NaV2O4F (Pmmn): calculated and measured properties

Density. In the lab it is 3.5 g/cm³ (directly measured density) and 3.52 g/cm³ (X-ray density from lattice constants). Calculations give 3.31 g/cm³ with HSE.